Simulation summary

At the DFT (PBEsol) level, the band of the antisymmetric N-C stretch of CH3 bonded to N (mixed with the rock of CH3 bonded to N; skeletal bend at Si bonded to C, two N and O; the lower in wavenumber of 2 such; one mode per cell) at the reacting site after the step O-H* + SiMe2(NMe2)2 → O-SiMe(NMe2)2* + CH4 on hydroxylated (101) face of α-cristobalite SiO₂ with 4.9 OH nm⁻² present as single silanols (simulation cell of 1.6 nm²) (remark: the product may have lower forms) shows an average length of the stretching bonds of 1.465 Å.